Computed values

When FePdNi in Amm2 is calculated with TM, the density of electronic states g(E) within roughly 0.2 eV on either side of the Fermi level is 0.725 states/eV per atom, the electron spin polarization in an energy window around EF is -64.33 % and the max. atomic spin moment ms is 2.961 Bohr magnetons.

When Ga3Al2N4As in Cm is calculated with SevenNet-0 (machine-learned potential), the B0 is 121 GPa.

We ran MACE-MPA-0 (machine-learned potential) on Pt2RuNiSi4 in Pm and found that its B0 is 189 GPa.

We ran LAK on Ga4Al3Sb2As5 in Imm2 and found that its electron band mass is 0.12 mₑ.